We ran HSE06 hybrid DFT on S on O's site next to W on Hf's site in monoclinic HfO2 (P21/c) (charge -1, spin 3/2, on the O site with 3 Hf at a mean 2.08 Å, about C1 symmetry, nucleus: O with 1 W at 2.08 Å and 3 Hf at 2.08 to 2.19 Å, 2.08 Å from the atom with the most spin) and found that its isotropic ¹⁷O hyperfine constant A_iso is -0.85 MHz, its ¹⁷O anisotropic hfi parameter (A∥ − a)/2 is 1.87 MHz, its ¹⁷O quadrupole coupling constant is -1.37 MHz, its electric field gradient asymmetry parameter is 0.32, its integrated spin magnetization in the atom's Voronoi volume is 0.111 electrons and its PAW-sphere p spin population of the atom is 0.034 electrons.